According to r2SCAN, Al8DyFe4 (I4/mmm) has a mass per unit volume of 5.29 g/cm³, an E_hull (compound itself excluded from the hull) of -28 meV/atom and an electronic density of states at the Fermi level N(EF) of 0.47 per eV per atom. According to r²SCAN+rVV10, PbPtTe3 (P2_1/m) (nonmagnetic calculation) has a mass per unit volume of 9.06 g/cm³, a cohesive energy of 3.58 eV per atom and an electronic density of states at the Fermi level N(EF) of 0.188 per eV per atom. Experimentally, Li2O3Zr (Cc) has a density of 4.09 g/cm³ (directly measured, not X-ray density). At the r²SCAN+rVV10 level, Li2O3Zr (C2/c) shows a mass per unit volume of 4.16 g/cm³, an E_hull (compound itself excluded from the hull) of 35 meV/atom and a cohesive energy of 5.91 eV per atom. At the r2SCAN level, Ce5Hf2O12 (C2/m) shows a mass per unit volume of 7.21 g/cm³, an E_hull (compound itself excluded from the hull) of 34 meV/atom and a cohesive energy of 7.26 eV per atom. In experiments on O11U2V2 (monoclinic), the density is 5.6 g/cm³ (experimental density). At the r2SCAN level, O11U2V2 (P2_1/c) shows a mass per unit volume of 5.18 g/cm³, an E_hull (compound itself excluded from the hull) of 12 meV/atom and a cohesive energy of 6.33 eV per atom. According to r2SCAN, BeCo2Si (P4/mmm) has a mass per unit volume of 6.84 g/cm³, an E_hull (compound itself excluded from the hull) of 81 meV/atom, a cohesive energy of 4.89 eV per atom and an electronic density of states at the Fermi level N(EF) of 0.28 per eV per atom. According to r2SCAN, B4PuSc (P6/mmm) has a mass per unit volume of 8.49 g/cm³, an E_hull (compound itself excluded from the hull) of 5 meV/atom, a cohesive energy of 6.04 eV per atom and an electronic density of states at the Fermi level N(EF) of 0.22 per eV per atom. At the r2SCAN level, ScCuSn (P63mc) shows a mass per unit volume of 6.59 g/cm³, an E_hull (compound itself excluded from the hull) of 18 meV/atom, a cohesive energy of 4.32 eV per atom and an electronic density of states at the Fermi level N(EF) of 0.15 per eV per atom. At the r²SCAN+rVV10 level, SrZrSe3 (Pnma) shows a mass per unit volume of 5.35 g/cm³, an E_hull (compound itself excluded from the hull) of 0 meV/atom and a cohesive energy of 5.09 eV per atom. At the PBEsol level, Rb3Pt4Tl4 (I-43m) shows a mass per unit volume of 10.29 g/cm³, an E_hull (compound itself excluded from the hull) of -2 meV/atom and an electronic density of states at the Fermi level N(EF) of 0.41 per eV per atom. At the r2SCAN level, Ti2Ge (P-62m) shows a mass per unit volume of 5.74 g/cm³, an E_hull (compound itself excluded from the hull) of -4 meV/atom, a cohesive energy of 5.09 eV per atom and an electronic density of states at the Fermi level N(EF) of 0.54 per eV per atom. Measurements on Be2GeO4 (R-3) find a density of 3.868 g/cm³ (R-3). At the r2SCAN level, phenakite-type Be2GeO4 shows a mass per unit volume of 3.89 g/cm³, an E_hull (compound itself excluded from the hull) of -14 meV/atom and a cohesive energy of 5.76 eV per atom. According to r²SCAN+rVV10, AgInTe3Zn (I-42d) has a mass per unit volume of 5.86 g/cm³, an E_hull (compound itself excluded from the hull) of 10 meV/atom and a cohesive energy of 2.87 eV per atom. At the r2SCAN level, TcFe5Al4 (P4/mmm) shows a mass per unit volume of 6.33 g/cm³, an E_hull (compound itself excluded from the hull) of 127 meV/atom, a cohesive energy of 4.57 eV per atom and an electronic density of states at the Fermi level N(EF) of 0.58 per eV per atom. Experimentally, AgGe2Na5S7 (monoclinic) has a density of 2.912 g/cm³ (calculated from X-ray cell). According to r2SCAN, AgGe2Na5S7 (C2/c) has a mass per unit volume of 2.94 g/cm³, an E_hull (compound itself excluded from the hull) of -5 meV/atom and a cohesive energy of 3.41 eV per atom. At the r2SCAN level, ordered Sr0.8Ca0.2O (I4/m) shows a mass per unit volume of 4.73 g/cm³, an E_hull (compound itself excluded from the hull) of 20 meV/atom and a cohesive energy of 5.35 eV per atom. According to r2SCAN, Ca10Rh4O (P-1) (no spin) has a mass per unit volume of 3.63 g/cm³, a cohesive energy of 3.70 eV per atom and an electronic density of states at the Fermi level N(EF) of 0.356 per eV per atom. Experimentally, CuInTe2 (I-42d) has a cohesive energy of 2.78 eV per atom (mass spectrometry). Experimentally, CuInTe2 (chalcopyrite, I-42d) has a density of 6.1 g/cm³. According to r²SCAN+rVV10, CuAu-ordered CuInTe2 has a mass per unit volume of 6.03 g/cm³, an E_hull (compound itself excluded from the hull) of -24 meV/atom and a cohesive energy of 3.28 eV per atom. At the r2SCAN level, CuO2Pd (P4_2/mmc) shows a mass per unit volume of 7.22 g/cm³, an E_hull (compound itself excluded from the hull) of 24 meV/atom and a cohesive energy of 4.11 eV per atom. According to r2SCAN, Er2Ni3Si5 (Ibam) has a mass per unit volume of 7.41 g/cm³, an E_hull (compound itself excluded from the hull) of -14 meV/atom and an electronic density of states at the Fermi level N(EF) of 0.24 per eV per atom. At the r²SCAN+rVV10 level, S4Se4SiV4 (F-43m) (nonmagnetic calculation) shows a mass per unit volume of 4.89 g/cm³, a cohesive energy of 4.52 eV per atom and an electronic density of states at the Fermi level N(EF) of 0.939 per eV per atom. At the r2SCAN level, Mn2Co3Ga (Cmmm) shows a mass per unit volume of 8.57 g/cm³, an E_hull (compound itself excluded from the hull) of 45 meV/atom, a cohesive energy of 4.08 eV per atom and an electronic density of states at the Fermi level N(EF) of 0.57 per eV per atom. At the r2SCAN level, beta-B4Dy2O9 shows a mass per unit volume of 6.21 g/cm³ and an E_hull (compound itself excluded from the hull) of 17 meV/atom. At the r²SCAN+rVV10 level, Li6V2O7 (P-1) shows a mass per unit volume of 3.22 g/cm³, an E_hull (compound itself excluded from the hull) of 34 meV/atom and a cohesive energy of 5.08 eV per atom.